First-principles data

Calculations on Zr2AgAl [P4/mmm] with r2SCAN yield a heat of formation of -0.28 eV per atom.
Calculations on monoclinic GeIn₂Na₂Se₆ [Cc] with r2SCAN+rVV10 yield a heat of formation of -0.82 eV per atom.
Calculations on Rb6AuCl4 [Cmcm] with r2SCAN+rVV10 yield a heat of formation of -1.65 eV per atom.
With r2SCAN+rVV10, we obtain for RbBrCl4 [P-1] a heat of formation of -0.90 eV per atom.
With r2SCAN, we obtain for MgTiPt6 [P4/mmm] a heat of formation of -0.82 eV per atom.
With r2SCAN, we obtain for Sc3MgCu8 [P3m1] a heat of formation of -0.23 eV per atom.
With r2SCAN, we obtain for tetragonal Ge₂Mn₃Ni₇ [I4/mmm] a heat of formation of -0.26 eV per atom.
Calculations on Zr3Ir2Zn [P4/mmm] with r2SCAN yield a heat of formation of -0.70 eV per atom.
With r2SCAN, we obtain for Ta2VMo3 [P4/mmm] a heat of formation of -0.15 eV per atom.
With r2SCAN, we obtain for orthorhombic ordered TiGe₁.₅Si₀.₅ [C222₁] a heat of formation of -0.41 eV per atom.
With r2SCAN, we obtain for orthorhombic CaGa₄Ni [Cmcm] a heat of formation of -0.45 eV per atom.
With r2SCAN, we obtain for orthorhombic O₄SbTl [Cmmm] a heat of formation of -1.19 eV per atom.
With r2SCAN+rVV10, we obtain for tetragonal KMnTe₂ [I-4m2] a heat of formation of -0.72 eV per atom.
Calculations on monoclinic InPd₂Pt₆ [C2/m] with r2SCAN yield a heat of formation of -0.18 eV per atom.
With r2SCAN, we obtain for tetragonal Ge₄Ni₁₅Rh [P4/mmm] a heat of formation of -0.17 eV per atom.
Calculations on tetragonal CaIn₄Y₅ [P4/mmm] with r2SCAN yield a heat of formation of -0.46 eV per atom.